pseudomorphic Rh on bare c-TaN(100)
functional: rev-vdW-DF2
remark: the same calculation in r2SCAN+rVV10 missed its lab check on wetting; depends on the slab's thickness, as the crystal is unstable; includes a change of the substrate itself; a soft, vacancy-free slab, unlike the real crystal
ΔE per atom for adding monolayer 2 from unstrained bulk metal: 0.69 eV